| Formula | Space group | System | Theory | Remark | Result |
|---|---|---|---|---|---|
| GeAsSe | Pnna, #52 | Cl-for-Se substitution (Cl_Se) | r2SCAN+rVV10 | - | Bader charge of the Cl atom in charge state +1 -0.52 e; Bader charge of the Cl atom in charge state 0 -0.56 e; Bader charge of the Cl atom in charge state -1 -0.57 e |
| ZrO2 | Pca21, #29 | Cl interstitial (Cl_i) | r²SCAN | the guest may have taken a host atom's site | Bader charge of the Cl atom in charge state +1 -0.68 e; Bader charge of the Cl atom in charge state -1 -0.69 e; Bader charge of the Cl atom in charge state -2 -0.71 e |
| ZnO | - | Cl-for-O substitution (Cl_O) | r²SCAN | - | Bader charge of the Cl atom in charge state +1 -0.64 e |
| rhombohedral Sb2Te3 | - | Cl-for-Te substitution (Cl_Te), 3a site, CN = 6 (Sb), d_avg = 3.17 Å | r2SCAN+rVV10 | - | Bader charge of the Cl atom in charge state +1 -0.68 e |